DFT results

Crystal; Space group; Case; Functional; Remark; Net spin moment of the cell [μB]; Largest spin moment on one atom [μB]
InGaZnO₄; R3m; Au substituting for In, 1/4 substitution; r²SCAN; -; 2; 0.903
wolframite-type InVO₄; -; Hg substituting for In, 1/4 substitution; PBEsol+U; doubtful: the moment doesn't fit the electron count, so bands are partly filled on this k-mesh; 0.734; 0.106
TiSnPt₂Se₈; -; vanadium substituting for Pt (site 1 of 2) in a sheet, 1/6 substitution; GGA-PBEsol; -; 0.999; 0.948
Cd₂OS; P3m1; N substituting for O, 11.1% N-doped; LDA; doubtful; 0.003; 0.000